DFT results

DFT-r2SCAN predicts that Y at the La position adjacent to Sr at the La position in hexagonal La$_2$O$_3$ (q = -1) (remark: such values missed their lab check, which had only other elements) has an initial-state La 3d binding-energy shift from the perfect crystal (one atom 3.2 Å from the defect's centre) of -0.13 eV, an initial-state La 3d binding-energy shift from the perfect crystal (one atom 4.2 Å from the defect's centre) of -0.24 eV and an initial-state La 3d binding-energy shift from the perfect crystal (one atom 4.3 Å from the defect's centre) of -0.20 eV.
ωB97M-V/SMD//B3LYP-D4 predicts that the aqueous cleavage of the Si-N bond of Si(CH3)(NH2)2-NHSiH3 (a cluster model of SiCN) by H2F3⁻ (3 further explicit waters, etchant at 1 mol/L, associative path) (remark: this method missed its lab check; probably overstates the barrier, as another protonated group would leave first; ωB97M-V's Si-N barriers are far below those from measured etch rates) has a gas-phase electronic part of the Gibbs energy barrier at 25 °C of 40.1 kJ/mol, a continuum solvation part of the Gibbs energy barrier at 25 °C of -6.5 kJ/mol, a zero-point part of the Gibbs energy barrier at 25 °C of 1.3 kJ/mol, a thermal enthalpy part of the Gibbs energy barrier at 25 °C of -0.8 kJ/mol and an entropic (-TΔS) part of the Gibbs energy barrier at 25 °C of 1.5 kJ/mol.
DD-RSH-CAM predicts that Au on Al's site in YAG (Y3Al5O12) (Ia-3d) (on the 24d site with 4 O neighbours at a mean 1.77 Å) (remark: this charge state isn't settled) has a distance from the Au atom to its nearest neighbour, O (charge -1) of 1.97 Å, a displacement of the Au atom from the lattice site (charge -1) of 0.56 Å, a distance from the Au atom to its nearest neighbour, O (charge -2) of 1.99 Å and a displacement of the Au atom from the lattice site (charge -2) of 0.58 Å.
HSE06 ΔSCF on r2SCAN geometries gives an O atom (neighbours Ga at 1.91 Å (which has 4 O), Ga at 1.92 Å (4 O), In at 2.26 Å (5 O); 1.64 Å from the defect) at an O vacancy (charge +2; the missing O was bonded to 3 Ga; nearest metals Ga at 1.9 Å, Ga at 2.1 Å, Ga at 2.4 Å, Ga at 3.1 Å and In at 3.3 Å) in amorphous InGaO_x (In/Ga = 1/2) (remark: not checked against measurements; a learned potential made the glass; without the cell's charged background, about 0.2 eV higher per unit of positive charge) a core-level O 1s binding-energy shift (relative to its element's mean in the defect-free film) of 0.84 eV.
PBEsol on HSE06 geometries predicts that F at an interstitial site adjacent to Zr at the Si position in quartz (SiO$_2$) (P3$_2$21) (charge 0, spin 1/2, about C1 symmetry, nucleus: F with 1 O at 2.05 Å, 1 Zr at 2.07 Å and 1 Si at 2.34 Å, part of the defect, 2.05 Å from the atom with the most spin) (remark: in a test radical the isotropic part was over 25% off the all-electron value) has an isotropic ¹⁹F hyperfine coupling a of 165 MHz and an axial ¹⁹F hyperfine coupling b (A∥ = a + 2b) of 476 MHz.
ωB97M-V//ωB97X-D3(BJ) predicts that the gas-phase dissociation ScCl2(NMe2)⁻ → ScCl2 + NMe2⁻ (remark: not checked against measurements; unsure, as CCSD(T) disagrees) has a dissociation energy at 0 K of 4.49 eV.
transition-state theory on PBEsol with r2SCAN+rVV10's prefactor gives a single Ge adatom on Ag(111) (remark: the same calculation in r2SCAN+rVV10 missed its lab check on barriers; the prefactor is assumed, and may be tenfold off) a rate per path of exchange with a surface atom (25 °C) of 0.031 s⁻¹, a rate per path of exchange with a surface atom (100 °C) of 18 s⁻¹, a rate per path of exchange with a surface atom (250 °C) of 26000 s⁻¹ and a rate per path of exchange with a surface atom (400 °C) of 1.5e+06 s⁻¹.
DFT-HSE06 predicts that Be on B's site next to C on N's site in BN (F-43m) (in its lowest form at each charge) (remark: the pair may not be bound; not checked against measurements) has a change in formation energy at a hydrostatic volume change of -1.5% (charge -2, Fermi level at the valence band top) of 204 meV, a change in formation energy at a hydrostatic volume change of +1.5% (charge -2, Fermi level at the valence band top) of -205 meV, a change in formation energy at -2% biaxial strain in the (001) plane in the most favourable orientation (charge -2, Fermi level at the valence band top) of 200 meV, a change in formation energy at +2% biaxial strain in the (001) plane in the most favourable orientation (charge -2, Fermi level at the valence band top) of -805 meV, a change in formation energy at -1% strain under uniaxial stress along [110] in the most favourable orientation (charge -2, Fermi level at the valence band top) of 0 meV and a change in formation energy at +1% strain under uniaxial stress along [110] in the most favourable orientation (charge -2, Fermi level at the valence band top) of -204 meV.
DD-PBE0 on HSE06 geometries gives P at the Si position adjacent to C at the N position in sinoite (Si$_2$N$_2$O) (charge +1, spin 1/2, about C1 symmetry, nucleus: O with 1 P at 1.56 Å and 1 Si at 1.69 Å, 2.63 Å from the atom with the most spin) an isotropic ¹⁷O hyperfine coupling a of -25.8 MHz, an axial ¹⁷O hyperfine coupling b (A∥ = a + 2b) of -5.06 MHz, a quadrupole coupling eQVzz/h of ¹⁷O of -7.46 MHz and a net spin on the atom (in its Voronoi cell) of 0.030 electrons.
DFT-HSE06 predicts that the In vacancy adjacent to Zn at the In position in bixbyite In$_2$O$_3$ (6-fold O-coordinated In site (mean distance 2.18 Å) and 6-fold O-coordinated In site (mean distance 2.19 Å), total magnetic moment 2 μB for q = 0 and 1 μB for q = -1) (remark: the carrier changes its orbital on the way; from an extrapolated curve; such barriers missed their lab check, and real ones can be far lower) has a Marcus capture barrier (electron capture at charge 0) of 0.07 eV.
optB88-vdW//rev-vdW-DF2 predicts that the reaction (EtCp)* → cyclo[C(CHCH3)CHCHCHCH]* + H* on Co/Si-terminated CoSi2(110) (remark: the same calculation in rev-vdW-DF2 missed its lab check) has an activation barrier from the adsorbed reactant of 0.19 eV.
LAK on r2SCAN geometries predicts that bulk InAs (F-43m) in which 1.56% of the arsenic sites are occupied by nitrogen (impurity density 2.8×10²⁰ cm⁻³) (periodically repeated neutral impurity, at the pure host's r2SCAN+rVV10 lattice constants, SOC not included) (remark: not checked against measurements) has a shift on doping of the lowest level into which the conduction band edge splits of -0.223 eV, a spectral weight of the lowest level into which the conduction band edge splits of 81 %, a shift on doping of the second-lowest level into which the conduction band edge splits of 0.642 eV and a spectral weight of the second-lowest level into which the conduction band edge splits of 16 %.